Task: estimate the r2SCAN meta-GGA result for a sheet of GeO.
Answer: hole effective mass (harmonic mean over directions) 2.646 m0

Task: estimate the r2SCAN meta-GGA result for Au2 In1 Pd1 Sn4 in P2/m, no. 10 (+1.5% biaxial strain in the (001) plane).
Answer: mean atomic volume 24.0 Å³ per atom

Task: estimate the GGA-PBE result for C1 Ge3 in P-4m2, no. 115 (+2% uniaxial strain along [100], other dimensions held).
Answer: DOS within ~0.2 eV of EF 0.123 states/eV per atom, elastic strain energy 2.893 meV per atom and σ (uniaxial, tension positive) 2.996 GPa

Q: What does GFN1-xTB (tight binding) give for Al1 As3 Ga2 in Imm2, no. 44 (+0.8% uniaxial strain along [010])?
A: The elastic strain energy is 0.352 meV per atom and the σ (uniaxial, tension positive) is 0.598 GPa.